Computed values

r2SCAN + spin-orbit coupling run on γ-MoC (remark: The undoped crystal's own electrons and holes change the coefficient by 10 μV/K or more up to 10²¹ per cm³ at 300 K, up to 10²¹ at 600 K and up to 10²¹ at 900 K, and the second set's often at heavier doping and lower temperature too. Those values hang on the overlap, and on giving electrons and holes the same relaxation time. r2SCAN can close a real gap. HSE06 gives these bands no gap) finished: undoped carriers of each sign (300 K) = 3.8e+21 per cm³, undoped carriers of each sign (600 K) = 3.8e+21 per cm³, undoped carriers of each sign (900 K) = 3.9e+21 per cm³
DFT-r2SCAN run on NaNdO2 [I41/amd] finished: isochoric specific heat at 298 K = 0.433 J/(g K)